Q: What does DD-r²SCANH+SOC give for WTe2 (tungsten telluride) (space group R3m)?
A: The calculated smallest direct gap is 1.094 eV.

Task: estimate the HISS result for SrCa4O5 (strontium calcium oxide) (space group C2/m).
Answer: calculated smallest direct gap 6.338 eV

Task: estimate the mTASK result for Cd2Zn2SSe3 (space group P3m1).
Answer: calculated smallest direct gap 2.564 eV

Task: estimate the HSE result for Ca2N2S (space group C2/c) (+0.8% uniaxial strain parallel to [010]) (remark: doubtful).
Answer: calculated smallest direct gap 0.520 eV

Task: estimate the HSE result for AgAlO2 (silver aluminum oxide) (space group I-42d).
Answer: calculated smallest direct gap 2.646 eV

Q: What does HSE give for In4PAs3 (space group Pmm2)?
A: The calculated smallest direct gap is 0.619 eV.

Task: estimate the GW (G0W0 from r²SCAN) result for rock-salt SrO (space group Fm-3m).
Answer: calculated smallest direct gap 5.307 eV
In the lab, it shows a smallest direct gap of 5.79 eV (NaCl type, single crystal, 2 K, direct gap at X point).

Q: What does HSE give for Ba2Zn2Sb2O (space group P6_3/mmc)?
A: The calculated smallest direct gap is 1.347 eV.

Task: estimate the mTASK result for Sc2InAlN4 (scandium indium aluminum nitride) (space group Pm) (ε = +2% along [010], all other strain components zero).
Answer: calculated smallest direct gap 3.206 eV

Task: estimate the HISS+SOC result for Pb2Zn3S3Se2 (space group R3m) (on the lattice of Hg2Zn3S3Se2).
Answer: calculated smallest direct gap 1.574 eV

Task: estimate the LAK result for ZnHgSe2 (space group Cm).
Answer: calculated smallest direct gap 0.698 eV

Q: What does sX-LDA give for MgPb3S3Se (space group R3m)?
A: The calculated smallest direct gap is 0.812 eV.

Task: estimate the HSE result for CuSi2P3 (space group Imm2).
Answer: calculated smallest direct gap 0.320 eV

Task: estimate the HSE12 result for Sn4GeSeTe4 (space group R3m).
Answer: calculated smallest direct gap 0.702 eV

Q: What does HSE give for LaSi2TaO8 (space group I-4)?
A: The calculated smallest direct gap is 4.787 eV.

Q: What does SCAN give for Ba3SrTaNbSe9 (space group P3m1)?
A: The calculated smallest direct gap is 0.386 eV.